| crystal | space group | system | method | remark | result |
|---|---|---|---|---|---|
| Ti8FeCo7 | I4/mmm | close pair | r²SCAN+rVV10 | - | density of electronic states g(E) within roughly 0.4 eV on either side of the Fermi level 0.574 states/eV per atom; spin polarization near E_F 60.92 %; M_tot per cell 12.37 Bohr magnetons; largest single-site spin moment (m_max) 1.424 Bohr magnetons |
| Al2Ga2N3As | P1, No. 1 | neutral aluminum-on-arsenic antisite (Al_As) (next to 1 Al and 3 Ga), 32-atom supercell | r2SCAN | - | density of electronic states g(E) within roughly 0.4 eV on either side of the Fermi level 0.104 states/eV per atom |
| CeSi2 | I41/amd, No. 141 | germanium dopant on a silicon site (Ge_Si), 1 out of 20 | HSE06 | - | density of electronic states g(E) within roughly 0.4 eV on either side of the Fermi level 0.959 states/eV per atom |
| Nb2CP MAX phase | - | arsenic dopant on a phosphorus site (As_P), 25% As doping | LAK | - | density of electronic states g(E) within roughly 0.4 eV on either side of the Fermi level 0.330 states/eV per atom |
| Zr3Hf4C3N4 | Cm, No. 8 | - | HSE06 | - | density of electronic states g(E) within roughly 0.4 eV on either side of the Fermi level 0.199 states/eV per atom |
| GaSrSi | P-6m2, No. 187 | nickel dopant on a gallium site (Ni_Ga), 1 out of 8 | r2SCAN | - | density of electronic states g(E) within roughly 0.4 eV on either side of the Fermi level 0.343 states/eV per atom |
| Al3PtIr2 | P4/mmm, No. 123 | - | HSE06 | - | density of electronic states g(E) within roughly 0.4 eV on either side of the Fermi level 0.163 states/eV per atom |
| Ta4HfC5 | I4/m, No. 87 | - | PBEsol | - | density of electronic states g(E) within roughly 0.4 eV on either side of the Fermi level 0.292 states/eV per atom |
| MoTiSeTe3 | P3m1, No. 156 | neutral titanium vacancy (V_Ti) (site 2 of 2), 36-atom supercell | TM | - | density of electronic states g(E) within roughly 0.4 eV on either side of the Fermi level 0.459 states/eV per atom |
| A15 V3Ge | - | rhodium dopant on a germanium site (Rh_Ge), 1 out of 8 | PBEsol | - | density of electronic states g(E) within roughly 0.4 eV on either side of the Fermi level 1.140 states/eV per atom |
| AlZn5Y6 | Cmmm, No. 65 | - | BEEF-vdW | - | density of electronic states g(E) within roughly 0.4 eV on either side of the Fermi level 0.857 states/eV per atom |
| Al5Rh | I4/mcm, No. 140 | - | HSE06 | - | density of electronic states g(E) within roughly 0.4 eV on either side of the Fermi level 0.235 states/eV per atom |
| CsF2 | I4/mmm | K substituting for Cs, 12.5% K | BEEF-vdW | - | density of electronic states g(E) within roughly 0.4 eV on either side of the Fermi level 0.837 states/eV per atom |
| Sr3Al2Si2 | C2/m | Cd substituting for Al, 1 in 10 | r2SCAN | - | density of electronic states g(E) within roughly 0.4 eV on either side of the Fermi level 0.290 states/eV per atom |
| Ni3Mg2Si | R-3m, No. 166 | neutral nitrogen at an interstitial site (N_i), 24-atom supercell | HSEsol | - | density of electronic states g(E) within roughly 0.4 eV on either side of the Fermi level 0.294 states/eV per atom |
| AgIn2 | Fm-3m | neutral In-on-Ag antisite, 24-atom cell | HSE06 | doubtful | density of electronic states g(E) within roughly 0.4 eV on either side of the Fermi level 0.347 states/eV per atom |
| W7Ti | P4/mmm, No. 123 | - | PBEsol | - | density of electronic states g(E) within roughly 0.4 eV on either side of the Fermi level 0.425 states/eV per atom |
| NiPdGe | P4/nmm, No. 129 | silver dopant on a germanium site (Ag_Ge), 1 out of 8 | LDA | - | density of electronic states g(E) within roughly 0.4 eV on either side of the Fermi level 0.364 states/eV per atom |
| AlScGe | P4/nmm, No. 129 | neutral native scandium interstitial (Sc_i), 24-atom supercell | HSE06 | - | density of electronic states g(E) within roughly 0.4 eV on either side of the Fermi level 0.408 states/eV per atom |
| PdTa | P4/nmm, No. 129 | arsenic dopant on a tantalum site (As_Ta), 1 out of 16 | optB86b-vdW | - | density of electronic states g(E) within roughly 0.4 eV on either side of the Fermi level 0.545 states/eV per atom |
| ZnFeTi4 | P4/mmm, No. 123 | - | PBEsol | - | density of electronic states g(E) within roughly 0.4 eV on either side of the Fermi level 0.833 states/eV per atom |
| TiWN2 | P3m1 | O substituting for N (next to 1 Ti and 3 W), 25% O | PBEsol | - | density of electronic states g(E) within roughly 0.4 eV on either side of the Fermi level 0.510 states/eV per atom |
| In9AgNi5 | P31m, No. 157 | cadmium dopant on an indium site (Cd_In) (next to 1 Ag, 6 In and 4 Ni), 11.1% Cd doping | r²SCAN+rVV10 | - | density of electronic states g(E) within roughly 0.4 eV on either side of the Fermi level 0.321 states/eV per atom |
| SnZn2La5 | I4/mcm, No. 140 | - | WC | - | density of electronic states g(E) within roughly 0.4 eV on either side of the Fermi level 1.256 states/eV per atom |
| TiNb3Co7Cu | R3m | - | r²SCAN+rVV10 | - | density of electronic states g(E) within roughly 0.4 eV on either side of the Fermi level 1.278 states/eV per atom |
| Rh3La2MgGe4 | P-4m2, No. 115 | - | PBEsol | - | density of electronic states g(E) within roughly 0.4 eV on either side of the Fermi level 0.618 states/eV per atom |
| Al2Ga3Y | P-3m1, No. 164 | - | LDA | - | density of electronic states g(E) within roughly 0.4 eV on either side of the Fermi level 0.254 states/eV per atom |
| In2V4CN | P-3m1, No. 164 | - | r²SCAN+SOC | - | density of electronic states g(E) within roughly 0.4 eV on either side of the Fermi level 0.749 states/eV per atom |
| Pt3In4 | R-3m | - | r²SCAN+SOC | - | density of electronic states g(E) within roughly 0.4 eV on either side of the Fermi level 0.403 states/eV per atom |
| Ni12SrB6 | R-3m, No. 166 | gold dopant on a nickel site (Au_Ni) (3-fold site), 4.17% Au doping | HSE06 | - | density of electronic states g(E) within roughly 0.4 eV on either side of the Fermi level 0.320 states/eV per atom |
| ordered Sc2S0.5Te2.5 | P-1, No. 2 | - | r2SCAN | - | density of electronic states g(E) within roughly 0.4 eV on either side of the Fermi level 0.203 states/eV per atom |
| Ti4V3C2N5 | P-1 | neutral V vacancy (next to 2 C and 4 N), 28-atom cell | HSE06 | - | density of electronic states g(E) within roughly 0.4 eV on either side of the Fermi level 0.241 states/eV per atom |